We ran ωB97M-V/SMD//B3LYP-D4 with no outer waters on aqueous [Co(C2O4)2(H2O)2]²⁻ (octahedral, quartet, ligand bound by 4 carboxyl O; ligand, in any protonation state: oxalate) and found that its lowest Co–O(carboxyl) Wiberg bond index is 0.17, its max WBI(Co–O_carboxyl) is 0.18, its smallest WBI between Co and a coordinated water molecule is 0.13 and its max. WBI(Co–OH2) is 0.14.